Calculated properties

crystal, case, method, remark, result
amorphous phase of InGaZnO4 (3 K/ps quench), "O atom (bonded to 4 In; 3.82 Å from the defect) at interstitial H (charge +1; as a hydroxyl; nearest metals Ga at 2.3 Å, Ga at 2.6 Å, In at 2.8 Å, In at 3.1 Å and In at 3.1 Å)", HSE06 on r2SCAN geometries, such values missed their lab check; a learned potential made the glass, C_Q(¹⁷O) 3.19 MHz
I⁻ + AlI⁺ ion-pair channel of gas-phase AlI2 under electron impact, -, B2GP-PLYP-D3(BJ)//ωB97X-D3(BJ), not checked against measurements, "Eth (thermochemical, 0 K) 7.41 eV"
(101)-oriented α-cristobalite SiO2 with surface concentrations of 2.4 × 10¹⁴ OSi(CH3)3/cm² and 2.4 × 10¹⁴ OH/cm², "C atom (in C7H6O; bonded to H, O and C, and to C of the surface) of reacted benzaldehyde (turned into C8H9O (with CH3 from the slab, on Si)), coverage 0.61 per nm²", HSE06 ΔSCF on r2SCAN+rVV10 geometries, "its lab check passed, but had no case like this; one of several forms of this termination; other products may be lower", "EB(C 1s) (adsorbate-free surface E_vac = 0, calibrated to one experimental line) 291.40 eV"
single Nb adatom on D022-Al3Nb(110) with Al termination, "ideal cut, lowest-energy termination", RPBE + transition-state theory with r2SCAN vibrations, the same calculation in r2SCAN missed its lab check on pure metals' adatoms; its lowest form is Nb on Al's site plus Al adatom; uses lower magnetic states in which it wasn't relaxed, "log10 of the single-defect diffusivity transverse to [-110] in cm² s⁻¹ at 300 °C -14.6; base-10 logarithm of the surface mass-transport coefficient δD in cm³ s⁻¹ across [-110] at 100 °C, stoichiometric material -53.8; base-10 logarithm of the surface mass-transport coefficient δD in cm³ s⁻¹ across [-110] at 300 °C, stoichiometric material -38.0; base-10 logarithm of the surface mass-transport coefficient δD in cm³ s⁻¹ across [-110] at 400 °C, stoichiometric material -33.6"
AlH2(N(CH3)3)* → AlH2* + N(CH3)3* on the W(110) surface, -, harmonic transition-state theory on RPBE//rev-vdW-DF2, -, "base-10 logarithm of the forward reaction rate constant in s⁻¹ at 200 °C 1.7; base-10 logarithm of the forward reaction rate constant in s⁻¹ at 300 °C 3.8; base-10 logarithm of the forward reaction rate constant in s⁻¹ at 400 °C 5.3; log10 of the site-normalized backward rate constant in s⁻¹ at unit coverages, 300 °C 9.8"
amorphous Si:H at 10 at.% H concentration (cell composition H12Si108), "one Ne atom, at one cell's bottleneck, in a ring of 9 Si atoms, centred 2.25 Å from the nearest atom of the undisturbed glass, closest contact Ne to Si 2.47 Å", PBE0-D3(BJ) on r2SCAN+rVV10 geometries, not checked against measurements; a learned potential made the glass, "permeation energy barrier ΔE_perm (top of the easiest pathway through the glass, with the free gas as zero) 2.70 eV; diffusion energy barrier ΔE_diff (top of the easiest pathway through the glass, with the lowest-energy site as zero) 2.69 eV"
bond scission of adsorbed CHC(O)CH2O that gives CH2C(CH)O* and O* on copper (111), -, rev-vdW-DF2, this method missed its lab check, "ETS − EIS, with the adsorbed reactant as initial state 1.08 eV"
bare Ru(0001), "surface Ru atom (bonded to 9 Ru, and to N and C of the adsorbate; 0.1 Å below the adsorbate-free surface's top heavy atom; one of 2 alike) beside intact adsorbed 1,3-dimethylimidazol-2-ylidene, coverage 0.99 per nm²", RPBE ΔSCF on r2SCAN+rVV10 geometries, "its lab check passed, but had no case like this", "Ru 3d5/2 core-level binding energy (CLBE, Fermi-level reference, aligned to one measured peak) 279.95 eV; XPS chemical shift of Ru 3d5/2 from the substrate component -0.04 eV"
one excess Sn atom in organosilicate low-k dielectric (SiCOH) with 1/4 of bridges as CH2, "charge +2, Fermi level at mid-gap, mean over cells' lowest sites", HSE06 on r2SCAN geometries, not checked against measurements; the glass is a bond-switching model, solution energy relative to an isolated Sn atom 0.82 eV
polar orthorhombic (Pca21) HfO2 with Dy on 12.5% of the cation sites and compensating vacancies on 3.12% of the O sites, "stress-free, one quasi-random Hf28Dy4O62 cell, uniform polarization reversal with oxygen crossing the cation planes, through Pbcm", HSE06 on r2SCAN+rVV10 geometries, 4f levels left out, calculated band gap (at the transition state) 4.88 eV
the gas-phase ion-pair formation e⁻ + SiMe2(iBu) → SiMe(iBu)⁺ + CH3⁻ + e⁻, -, ωB97M-V//ωB97X-D3(BJ), not checked against measurements, "Eth (thermochemical, 0 K) 9.93 eV"
an isolated pair of neutral Zn and Mo atoms, "lowest electronic state found, classical scattering by the repulsive part of the potential, by centre-of-mass energy", scalar-relativistic ωB97M-V, not checked against measurements, momentum transfer cross-section σmt at a collision energy of 100 eV 4.14 Å²; momentum transfer cross-section σmt at a collision energy of 300 eV 2.55 Å²; momentum transfer cross-section σmt at a collision energy of 1000 eV 1.41 Å²; momentum transfer cross-section σmt at a collision energy of 3000 eV 0.763 Å²